According to PBEsol on r2SCAN geometries, a single interstitial Ru atom in a-Y2Si2O7 (charge state -1, E_F at midgap, averaged over the lowest-energy site of each cell) (remark: not checked against measurements; a learned potential made the glass) has a solution energy relative to bulk Ru of 4.87 eV and a solution energy relative to an isolated Ru atom of -2.89 eV. At the r2SCAN on r2SCAN+rVV10 geometries level, one H2O molecule in low-density non-crystalline SiO2 (most favorable site in one cell, center to nearest glass atom 2.82 Å before insertion, shortest contact after insertion 2.32 Å for H–O) (remark: not checked against measurements; the glass is a bond-switching model) shows a binding energy of the dissolved species in the host (free gas as zero, negative if bound) of -0.31 eV.